Calculated properties

| crystal | space group | theory | result |
|---|---|---|---|
| hexagonal SrIr6Si4 | P-6m2 | r2SCAN | weighted surface energy of the Wulff shape 1.96 J/m^2; flatness of the equilibrium crystal habit 1.134; elongation of the Wulff shape 1; sphericity of the Wulff shape 0.95; ΔEf (5 nm particle) -0.534 eV atom⁻¹ |
| hexagonal LaNiCd | P-62m | r2SCAN | weighted surface energy of the Wulff shape 0.98 J/m^2; dominant facet family's share of the equilibrium crystal shape (ECS) area 45 %; flatness of the equilibrium crystal habit 1; elongation of the Wulff shape 1.01; sphericity of the Wulff shape 0.96; ΔEf (5 nm particle) -0.150 eV atom⁻¹ |